First-principles data

Calculations on the intermetallic CoNi3 (11-20) surface in P-6m2 (4.9 Å slab) with HSE06 (remark: doubtful: the cells may be in different spin or electronic states, so their differences needn't come from the stated change) yield a magnetic moment of 1.16 μB/atom.
Calculations on intermetallic Fe2Al3 in I4/mmm with PBEsol yield a magnetic moment of 0.04 μB/atom.